Simulation summary

TaNbNi in Ima2
functional: r²SCAN
average Ta Bader charge: 0.55 e
average Nb Bader charge: 0.68 e
average Ni Bader charge: -1.23 e

Zr3Pt in Pm-3n
functional: r²SCAN
average Zr Bader charge: 0.87 e
average Pt Bader charge: -2.61 e